[r2SCAN meta-GGA] Li2Ru2Ge2B in Cmcm: density = 7.18 g/cm³, energy above competing phases = 102 meV/atom, cohesive energy = 4.49 eV/atom, states at Fermi level = 0.29 per eV per atom
[r2SCAN meta-GGA] BeH2 in Pnma: density = 0.63 g/cm³, energy above competing phases = 31 meV/atom, cohesive energy = 2.88 eV/atom; vs measured: BeH2 (amorphous): density = 0.65 g/cm³ (298 K)
[r2SCAN meta-GGA] CrBrCl2 in Cmcm: density = 3.10 g/cm³, energy above competing phases = 30 meV/atom, cohesive energy = 3.21 eV/atom
[r2SCAN meta-GGA] Sr3TaO5 in P4/mbm: density = 6.28 g/cm³, energy above competing phases = 104 meV/atom, cohesive energy = 6.07 eV/atom, states at Fermi level = 0.18 per eV per atom